Computed values

HSE run on h-boron nitride (No. 194), N_B, at the measured lattice, charge +1, spin 1/2, about D3h symmetry, nucleus: B with 3 N at 1.44 to 1.46 Å, 4.35 Å from the atom with the most spin, mean of 3 alike finished: C_Q(¹¹B) = 3.70 MHz, asymmetry parameter η = 0.16, Voronoi spin population of the atom = 0.002 electrons